{"compound": "tetragonal MoNiSr₂O₆", "system": "(101) surface plane", "method": "r2SCAN+U", "remark": "with the H2O split", "ΔE_ads(H₂O) at a metal/metalloid cation site [eV]": -1.81, "relative energy of adsorption ΔEad(CO) − ΔEad(H₂O) at a surface metal or metalloid ion [eV]": 1.16}
{"compound": "triclinic Sc₂Ge₂O₇", "space_group": "#2", "system": "(100) surface plane", "method": "r2SCAN", "remark": "with the H2O split", "ΔE_ads(H₂O) at a metal/metalloid cation site [eV]": -1.64, "relative energy of adsorption ΔEad(H₂O) − ΔEad(NH₃) at a surface metal or metalloid ion [eV]": -0.44}
{"compound": "orthorhombic MoYO₃", "space_group": "#62", "system": "(100) surface plane, on: cation", "method": "r2SCAN+U", "remark": "with the H2O split", "ΔE_ads(H₂O) at a metal/metalloid cation site [eV]": -2.59}
{"compound": "monoclinic NiTeO₄", "space_group": "#14", "system": "(10-1) surface plane", "method": "r2SCAN", "ΔE_ads(H₂O) at a metal/metalloid cation site [eV]": -1.33, "ΔE_ads(CO) at a metal/metalloid cation site [eV]": -0.66, "relative energy of adsorption ΔEad(CO) − ΔEad(H₂O) at a surface metal or metalloid ion [eV]": 0.67}
{"compound": "triclinic K₂MgWO₁₀P₂", "space_group": "#1", "system": "(010) surface plane, on: cation", "method": "r2SCAN", "remark": "with the H2O split", "ΔE_ads(H₂O) at a metal/metalloid cation site [eV]": -1.84, "relative energy of adsorption ΔEad(H₂O) − ΔEad(NH₃) at a surface metal or metalloid ion [eV]": -0.11}
{"compound": "monoclinic V₃ZrO₉", "space_group": "#9", "system": "(010) surface plane", "method": "r2SCAN+U", "ΔE_ads(H₂O) at a metal/metalloid cation site [eV]": -1.16, "ΔE_ads(NH₃) at a metal/metalloid cation site [eV]": -1.63, "relative energy of adsorption ΔEad(H₂O) − ΔEad(NH₃) at a surface metal or metalloid ion [eV]": 0.47}
{"compound": "orthorhombic ZnBi₂B₂O₇", "space_group": "#32", "system": "(100) surface plane", "method": "r2SCAN", "remark": "with the H2O split", "ΔE_ads(H₂O) at a metal/metalloid cation site [eV]": -0.76}
{"compound": "α-Ga₂O₃", "space_group": "#167", "system": "(0001) surface plane", "method": "r2SCAN", "remark": "with the H2O split", "ΔE_ads(H₂O) at a metal/metalloid cation site [eV]": -1.25, "relative energy of adsorption ΔEad(H₂O) − ΔEad(NH₃) at a surface metal or metalloid ion [eV]": 0.14}
{"compound": "monoclinic V₂Mg₂CuO₈", "space_group": "#14", "system": "(101) surface plane", "method": "r2SCAN+U", "remark": "with the H2O split", "ΔE_ads(H₂O) at a metal/metalloid cation site [eV]": -1.39, "relative energy of adsorption ΔEad(H₂O) − ΔEad(NH₃) at a surface metal or metalloid ion [eV]": -0.03}
{"compound": "RbNa2CrO4", "space_group": "I-42m", "system": "(101) surface", "method": "r2SCAN+U", "ΔE_ads(H₂O) at a metal/metalloid cation site [eV]": -0.95, "ΔE_ads(NH₃) at a metal/metalloid cation site [eV]": -0.69, "relative energy of adsorption ΔEad(H₂O) − ΔEad(NH₃) at a surface metal or metalloid ion [eV]": -0.25}
{"compound": "monoclinic V₂Ca₂O₇", "space_group": "#14", "system": "(100) surface plane", "method": "r2SCAN", "ΔE_ads(H₂O) at a metal/metalloid cation site [eV]": -0.83, "ΔE_ads(NH₃) at a metal/metalloid cation site [eV]": -0.91, "relative energy of adsorption ΔEad(H₂O) − ΔEad(NH₃) at a surface metal or metalloid ion [eV]": 0.08}
{"compound": "monoclinic Ge₂MoO₆", "space_group": "#15", "system": "(110) surface plane", "method": "r2SCAN+U", "ΔE_ads(H₂O) at a metal/metalloid cation site [eV]": -0.56, "ΔE_ads(NH₃) at a metal/metalloid cation site [eV]": -0.78, "relative energy of adsorption ΔEad(H₂O) − ΔEad(NH₃) at a surface metal or metalloid ion [eV]": 0.22}